* reduced-density amorphous InGaZnO4 (ρ = 5.53 g cm⁻³), O atom (neighbours Ga at 1.83 Å (which has 3 O), In at 2.18 Å (5 O), In at 2.19 Å (5 O); 2.8 Å from the defect) at an O vacancy holding one H (charge 0; as H on metal; the missing O was bonded to 1 In and 2 Ga; nearest metals Ga at 1.6 Å, In at 2.1 Å, Ga at 2.4 Å, In at 3.5 Å and Zn at 3.5 Å): HSE06 on r²SCAN geometries (remark: a learned potential made the glass; this form is never the stable one in HSE06) s-orbital spin population in the atom's PAW sphere 0.010 electrons, l = 1 projected spin population in the atom's PAW augmentation sphere 0.142 electrons